Computed values

Task: estimate the rVV10 result for an ultrathin sheet of InSbSe3 (P3m1, no. 156) (3-layer-thick film) (remark: doubtful).
Answer: conduction band minimum below the vacuum level 4.7 eV

Task: estimate the r2SCAN+D3(BJ)-ATM+SOC result for the (010) surface of Cd3SSe2 (Cc) (19.1 Å film).
Answer: conduction band minimum below the vacuum level 4.5 eV

Q: What does DFT-PBEsol give for an ultrathin sheet of LaOAt?
A: The conduction band minimum below the vacuum level is 2.9 eV.

Q: What does hybrid DFT (HSE06) give for Cs2OsCl5Br(100) (I4mm, no. 107) (t_film = 14.6 Å)?
A: The conduction band minimum below the vacuum level is 4.9 eV.